bare Si(100) slab with p(2×2) dimer buckling, surface Si atom (bonded to 3 Si, and to C of the adsorbate; 0.3 Å below the adsorbate-free surface's top heavy atom; one of 2 alike) beside intact adsorbed aniline, adsorbate coverage of 0.85 per nm² / PBEsol ΔSCF on r²SCAN+rVV10 geometries / Si 2p3/2 XPS peak position on a binding-energy scale zeroed at the adsorbate-free surface's vacuum level and calibrated with one measured line: 104.52 eV / Si 2p3/2 BE shift from the substrate signal: 0.18 eV